Calculated properties

We ran r2SCAN on Pd15Te4 (I-43d) and found that its density is 11.10 g/cm³, its energy above competing phases is 53 meV/atom, its cohesive energy is 3.91 eV/atom and its states at Fermi level is 0.52 per eV per atom.

When CaBiReO6 (P21) is calculated with r2SCAN, the volume is 15 Å³ per atom.

We ran HSE06 on BeCd4S5 (I-4) and found that its formation energy is -0.8 eV per atom.

We ran r2SCAN on Ba2OSi2Ti2 (I4/mmm) and found that its magnetic moment is 0.1 μB per atom.